According to r2SCAN+rVV10, francium magnesium sulfide (Fr2Mg3S4) [No. 72] has a per-atom electron population of the occupied S(3p) states of 5.4 and a normalized first moment of the occupied S 3p projected density of states about the VBM of -1.02 eV.
At the r2SCAN+U+rVV10 level, MnCl2·H2O [Pnma] shows a per-atom electron population of the occupied Mn(3d) states of 5.2, a normalized first moment of the occupied Mn 3d projected density of states about the VBM of -2.56 eV, a per-atom electron population of the occupied O(2p) states of 5.1, a normalized first moment of the occupied O 2p projected density of states about the VBM of -4.95 eV, a per-atom electron population of the occupied H(1s) states of 0.3 and a normalized first moment of the occupied H 1s projected density of states about the VBM of -7.87 eV.
At the r2SCAN meta-GGA level, intermetallic Ca4Cu3In [No. 25] shows a per-atom electron population of the occupied Cu(3d) states of 9.9, an occupied Cu 3d band center relative to the Fermi level of -2.94 eV, a per-atom electron population of the occupied In(5s) states of 1.6, an occupied In 5s band center relative to the Fermi level of -5.46 eV, a per-atom electron population of the occupied In(5p) states of 3.2 and an occupied In 5p band center relative to the Fermi level of -1.72 eV.
According to r2SCAN+rVV10, rubidium thallium neptunium selenide (Rb2TlNpSe4) [No. 10] has a per-atom electron population of the occupied Np(5f) states of 4.1, an occupied Np 5f band center relative to the Fermi level of -0.77 eV, a per-atom electron population of the occupied Se(4p) states of 4.7 and an occupied Se 4p band center relative to the Fermi level of -2.16 eV.
At the r2SCAN+rVV10 level, FrCeTe2 [R-3m] shows a per-atom electron population of the occupied Ce(5d) states of 1.7, a per-atom electron population of the occupied Ce(4f) states of 1.2, a normalized first moment of the occupied Ce 4f projected density of states about the VBM of -0.15 eV, a per-atom electron population of the occupied Te(5s) states of 1.7, a normalized first moment of the occupied Te 5s projected density of states about the VBM of -10.49 eV and a per-atom electron population of the occupied Te(5p) states of 4.8.
According to r2SCAN+rVV10, Bi4SnTe7 [P-3m1] has a per-atom electron population of the occupied Bi(6s) states of 2.0, a normalized first moment of the occupied Bi 6s projected density of states about the VBM of -10.95 eV, a per-atom electron population of the occupied Bi(6p) states of 2.6, a per-atom electron population of the occupied Sn(5s) states of 1.9, a normalized first moment of the occupied Sn 5s projected density of states about the VBM of -5.95 eV and a per-atom electron population of the occupied Sn(5p) states of 1.9.
At the r2SCAN meta-GGA level, intermetallic ZrGaAl6 [No. 65] shows a per-atom electron population of the occupied Zr(4d) states of 3.6, an occupied Zr 4d band center relative to the Fermi level of -2.23 eV, a per-atom electron population of the occupied Ga(4s) states of 1.1, an occupied Ga 4s band center relative to the Fermi level of -6.30 eV, a per-atom electron population of the occupied Ga(4p) states of 2.1 and an occupied Ga 4p band center relative to the Fermi level of -4.02 eV.
At the r2SCAN meta-GGA level, FeRhSb4 [P-1] shows a per-atom electron population of the occupied Fe(3d) states of 6.9, an occupied Fe 3d band center relative to the Fermi level of -2.26 eV, a per-atom electron population of the occupied Rh(4d) states of 8.4, an occupied Rh 4d band center relative to the Fermi level of -2.94 eV, a per-atom electron population of the occupied Sb(5s) states of 1.7 and an occupied Sb 5s band center relative to the Fermi level of -9.48 eV.
According to r2SCAN meta-GGA, TlCd(NO2)3 [R3] has a per-atom electron population of the occupied N(2p) states of 2.6, a normalized first moment of the occupied N 2p projected density of states about the VBM of -6.68 eV, a per-atom electron population of the occupied O(2p) states of 4.5 and a normalized first moment of the occupied O 2p projected density of states about the VBM of -4.29 eV.
At the r2SCAN meta-GGA level, Nb4SnGeC2 [P-6m2] shows a per-atom electron population of the occupied Ge(4s) states of 1.4, an occupied Ge 4s band center relative to the Fermi level of -8.98 eV, a per-atom electron population of the occupied Ge(4p) states of 2.8, an occupied Ge 4p band center relative to the Fermi level of -3.16 eV, a per-atom electron population of the occupied C(2p) states of 3.2 and an occupied C 2p band center relative to the Fermi level of -4.69 eV.
According to r2SCAN meta-GGA, RbV2SbO8 [No. 12] has a per-atom electron population of the occupied Sb(5p) states of 1.0, a normalized first moment of the occupied Sb 5p projected density of states about the VBM of -4.86 eV, a per-atom electron population of the occupied O(2p) states of 4.9 and a normalized first moment of the occupied O 2p projected density of states about the VBM of -1.99 eV.
At the r2SCAN meta-GGA level, intermetallic Ca2MgGa6 [No. 164] shows a per-atom electron population of the occupied Ga(4s) states of 1.2, an occupied Ga 4s band center relative to the Fermi level of -5.93 eV, a per-atom electron population of the occupied Ga(4p) states of 2.4 and an occupied Ga 4p band center relative to the Fermi level of -2.97 eV.